Q: What does r2SCAN+rVV10 give for SrZrO3 (perovskite) ((001) epitaxial film at a biaxial misfit strain of -2%, P21/m phase) (remark: not checked against measurements)?
A: The ΔE_strain relative to the unstrained structure is 53.8 meV per formula unit and the average in-plane stress (tensile positive) is -6.3 GPa.

Task: estimate the PBEsol result for perovskite SrTiO3 with 4 Sr replaced by Ba in a supercell of 8 formula units (one quasi-random cell, (001) film at +2% biaxial strain, space group Ama2) (remark: not checked against measurements; for one orientation of the dopants).
Answer: ΔE_strain relative to the unstrained structure 24.7 meV per formula unit and average in-plane stress (tensile positive) 3.2 GPa